DFT results

Formula; Space group; Theory; Energy of mixing from HgSnS and CdSnS in the P21/m structure [meV/atom]
cadmium mercury tin sulfide (CdHgSn2S2); Pm, monoclinic; GGA-PBEsol; -0.328